Computed values

When antimony diffusion via vacancies in TiSi2 (Cmcm, #63) (Si-site substitution plus Si vacancy, a < c < b cell convention) is calculated with optB86b-vdW on r²SCAN geometries (remark: not checked against measurements; activation energies built on it missed their lab check), the barrier to migration parallel to the (010) plane is 1.07 eV, the E_m (3D), upper bound is 2.55 eV and the energy of the highest solute–vacancy exchange transition state above the lowest-energy solute–vacancy pair is 0.70 eV.
When As on Si's site next to F on C's site in 4H-SiC (P63mc) (4H polytype, charge 0, C1 symmetry, atom: the defect's F, with 2 Si as neighbours) is calculated with r2SCAN, the largest principal self-force constant with all other atoms frozen is 28.4 eV/Å², the on-site force constant along the intermediate principal axis (all other atoms fixed) is 5.32 eV/Å² and the minimum principal value of the onsite force-constant tensor Φ_ii (all other atoms clamped) is 3.35 eV/Å².
We ran r²SCAN+rVV10 on r²SCAN geometries on an extra Mg atom in borophosphosilicate glass with three B and two P to 14 Si (charge 0, mean over cells' lowest sites) (remark: not checked against measurements; the glass is a bond-switching model) and found that its E_sol vs. bulk Mg is -1.90 eV and its dissolution energy with respect to a free Mg atom is -3.72 eV.
When atomic Si adsorbed on Si-terminated MnP-type RhSi(011) (axes b < a < c) precovered with 12.6 Si per nm² (slab cell with a surface area of 1.58 nm²) is calculated with rev-vdW-DF2 (remark: the surface itself rearranges; the search may have missed a lower arrangement of the layer), the d_min(Si_ads-Si_surf) is 2.39 Å.